Computed values

vacancy on the P site near the interface of Al2O3 and In-terminated InP (001), d = 8.0 Å from interface 1 on the InP side, upper InP (001) face with cation termination contacting Al2O3, 4×In coordination by HSE06 (remark: one site in one model; a metastable level; this method missed its lab check; includes rebonding) => trap energy E_T − E_v in InP band-edge reference, vertical transition +1 → 0 1.65 eV, lattice relaxation energy following the vertical +1 → 0 transition 0.53 eV, trap energy E_T − E_v in InP band-edge reference, vertical transition 0 → +1 0.78 eV, lattice relaxation energy following the vertical 0 → +1 transition 0.34 eV, configuration coordinate displacement ΔQ for the +1/0 transition 13.5 amu^½ Å